Computed values

With PET-OMat-S (machine-learned potential), we obtain for tetragonal MnFePd2 (#119) (remark: not the ground state) a formation energy of -0.08 eV/atom.